Computed values

compound  symmetry  case  theory  ionisation energy [eV]
wurtzite indium(III) nitride  P63mc  (11-20) surface plane, 8.8 Å thick  PBE  5.31
chalcopyrite MgSiN2  I-42d  (110) surface, 9.8 Å film  PBE  5.30
Al2As3Ga  I-4m2  (100) surface plane, 4.0 Å thick  PBE+D3(BJ)  5.35
GaAlNAs  R3m  (11-20) surface, 7.1 Å film  r2SCAN+D3(BJ)  5.17
ordered CdS0.5Se0.5  P3m1  (11-20) surface plane, 8.6 Å thick  PBEsol+D3(BJ)  6.00
HfSiO4  P-421m  (100) surface, 4.5 Å film  r²SCAN  8.51
Ga2GeSiO7  Cm  (010) surface, 8.1 Å film  r2SCAN+D3(BJ)  7.75
delafossite copper indium oxide  R-3m  (11-20) surface plane, 10.1 Å thick  PBE  4.60